| Compound | Symmetry | System | Functional | Remark | Result |
|---|---|---|---|---|---|
| monoclinic cobalt digermanide (CoGe2) | C2/m | - | HISS | - | average DOS within approximately ±0.2 eV of the Fermi level 0.317 states/eV per atom |
| tetragonal TaPd2Au | I4/mmm | - | SCAN+rVV10 | - | average DOS within approximately ±0.2 eV of the Fermi level 0.543 states/eV per atom; Fermi-surface average of vF 3.922 10⁵ m/s |
| tetragonal Hf2Ge | I4/mcm | uniaxially strained by +3% along [110], zero transverse strain | WC | - | average DOS within approximately ±0.2 eV of the Fermi level 0.433 states/eV per atom |
| Ta2Ir | I4/mmm | - | revTPSS | - | average DOS within approximately ±0.2 eV of the Fermi level 0.941 states/eV per atom; Fermi-surface average of vF 3.796 10⁵ m/s |
| 1T-TaTe2 | P-3m1 | - | HSE06+D3(BJ) | - | average DOS within approximately ±0.2 eV of the Fermi level 0.448 states/eV per atom; Fermi-surface average of vF 6.921 10⁵ m/s |
| hcp copper | - | biaxial ε∥ = +3%, (0001) plane | WC | - | average DOS within approximately ±0.2 eV of the Fermi level 0.327 states/eV per atom; Fermi-surface average of vF 9.460 10⁵ m/s |
| orthorhombic Rh2Pd3Pt3 | C222 | - | PBEsol | - | average DOS within approximately ±0.2 eV of the Fermi level 1.889 states/eV per atom; arithmetic mean of the Voigt and Reuss shear moduli 85.00 GPa; Young's modulus E in the Hill approximation 229.8 GPa; isotropic Poisson ratio (VRH) 0.352; aggregate compressional wave velocity VP 4.830 km/s; polycrystalline transverse sound velocity 2.307 km/s |
| monoclinic Ni2CuS6 | C2/m | - | r²SCAN+D3(BJ) | - | average DOS within approximately ±0.2 eV of the Fermi level 0.546 states/eV per atom |
| FePdB2 | Imma | - | PBEsol | - | average DOS within approximately ±0.2 eV of the Fermi level 0.502 states/eV per atom; spin polarization ratio near the Fermi energy -48.05 %; largest on-site spin moment 0.868 μB |
| trigonal V3S3Se2Te | P3m1 | - | HSE06+D3(BJ) | - | average DOS within approximately ±0.2 eV of the Fermi level 0.065 states/eV per atom; spin polarization ratio near the Fermi energy 26.98 %; largest on-site spin moment 1.296 μB |
| tetragonal Fe4Ir2GaSn | P-4m2 | - | LAK | - | average DOS within approximately ±0.2 eV of the Fermi level 0.589 states/eV per atom; spin polarization ratio near the Fermi energy -44.78 %; largest on-site spin moment 3.144 μB |
| MgLuNi2P2 | P-3m1 | on the lattice of MgLaNi2P2 | PBEsol+U | - | average DOS within approximately ±0.2 eV of the Fermi level 0.590 states/eV per atom |
| tetragonal MoCo2Ti | I4/mmm | at 5 GPa | WC | - | average DOS within approximately ±0.2 eV of the Fermi level 1.114 states/eV per atom; Fermi-surface average of vF 3.352 10⁵ m/s |
| trigonal Ge3SSe2Te3 | P3m1 | - | r²SCAN+rVV10 | - | average DOS within approximately ±0.2 eV of the Fermi level 0.484 states/eV per atom |
| tetragonal Sc4CP2 | I4/mmm | - | WC | - | average DOS within approximately ±0.2 eV of the Fermi level 0.828 states/eV per atom |
| monoclinic TiTa2Se4 | C2/m | - | BEEF-vdW | - | average DOS within approximately ±0.2 eV of the Fermi level 0.517 states/eV per atom; spin polarization ratio near the Fermi energy 36.53 %; largest on-site spin moment 1.003 μB |
| Nb2WMo4 | Fmm2 | +2.4% uniaxial strain along [010] | r²SCAN | - | average DOS within approximately ±0.2 eV of the Fermi level 0.531 states/eV per atom; ΔE vs. the undeformed cell 6.435 meV per atom; uniaxial normal stress (compression negative) 5.263 GPa |
| rhombohedral ordered Sn0.8Si0.2C | R3m | at the lattice parameters of Ge4SiC5 | r²SCAN+rVV10 | - | average DOS within approximately ±0.2 eV of the Fermi level 0.232 states/eV per atom |
| KPrS2 | R-3m | -1.6% biaxial strain in the (0001) plane | r²SCAN | doubtful: the cells may be in different spin or electronic states, so their differences needn't come from the stated change | average DOS within approximately ±0.2 eV of the Fermi level 3.213 states/eV per atom; Fermi-surface average of vF 0.223 10⁵ m/s |
| rhombohedral tantalum disulfide (TaS2) | R-3m | at 2 GPa | M06-SX | - | average DOS within approximately ±0.2 eV of the Fermi level 0.325 states/eV per atom; Fermi-surface average of vF 7.832 10⁵ m/s |
| orthorhombic FeCoPtNi | Pmmm | biaxial ε∥ = -0.5%, (001) plane | PBEsol | - | average DOS within approximately ±0.2 eV of the Fermi level 0.751 states/eV per atom; spin polarization ratio near the Fermi energy -36.33 %; largest on-site spin moment 2.839 μB; ΔE vs. the undeformed cell 0.664 meV per atom; mean in-plane stress σ∥ (positive = tensile) -1.760 GPa |
| tetragonal TiNbO4 | I-4m2 | shear strain of +2.25% between the [100] and [001] directions | PBEsol | - | average DOS within approximately ±0.2 eV of the Fermi level 0.628 states/eV per atom; spin polarization ratio near the Fermi energy 52.29 %; largest on-site spin moment 0.392 μB; ΔE vs. the undeformed cell 0.561 meV per atom; shear stress component 0.649 GPa |
| tetragonal TiNbAs | P4/nmm | - | optB88-vdW | - | average DOS within approximately ±0.2 eV of the Fermi level 0.650 states/eV per atom |
| orthorhombic Ni3AuCu2Sn2 | Amm2 | [001] axis strained uniaxially by +3% | PBEsol | - | average DOS within approximately ±0.2 eV of the Fermi level 0.555 states/eV per atom; ΔE vs. the undeformed cell 3.848 meV per atom; uniaxial normal stress (compression negative) 3.117 GPa |
| tetragonal CaCuAsF | P4/nmm | [100] axis strained uniaxially by +0.5% | HSE06 | - | average DOS within approximately ±0.2 eV of the Fermi level 0.180 states/eV per atom; ΔE vs. the undeformed cell 0.108 meV per atom; uniaxial normal stress (compression negative) 0.282 GPa |
| cubic Hf3SbN | Pm-3m | - | r²SCAN+rVV10 | - | average DOS within approximately ±0.2 eV of the Fermi level 1.257 states/eV per atom |
| Ni3Fe4 | I4/mmm | - | GAM | - | average DOS within approximately ±0.2 eV of the Fermi level 0.981 states/eV per atom; spin polarization ratio near the Fermi energy -71.59 %; largest on-site spin moment 2.862 μB |
| Ca2LaPt2PdGa3 | Amm2 | at 3 GPa | HSE06 | - | average DOS within approximately ±0.2 eV of the Fermi level 0.432 states/eV per atom |
| tetragonal Ti4NbCo5 | P4/mmm | (100) in-plane biaxial strain of -2.4%, no out-of-plane cell relaxation | PBEsol | doubtful | average DOS within approximately ±0.2 eV of the Fermi level 1.164 states/eV per atom; largest on-site spin moment 0.000 μB; ΔE vs. the undeformed cell 21.80 meV per atom; spin polarization ratio near the Fermi energy 11.13 % |
| theta-tantalum nitride | P-6m2 | biaxial ε∥ = -2.4%, (10-10) plane | HSE03 | - | average DOS within approximately ±0.2 eV of the Fermi level 0.015 states/eV per atom; ΔE vs. the undeformed cell 35.19 meV per atom; mean in-plane stress σ∥ (positive = tensile) -22.96 GPa |
| eta-AuSn4 | Ccce | - | MS-PBEl | doubtful: the k-mesh, or the interpolation on it, may be too coarse | average DOS within approximately ±0.2 eV of the Fermi level 0.418 states/eV per atom |
| tetragonal Mg4CuGa | I422 | (110) in-plane biaxial strain of +2.4%, no out-of-plane cell relaxation | HSE06 | - | average DOS within approximately ±0.2 eV of the Fermi level 0.300 states/eV per atom |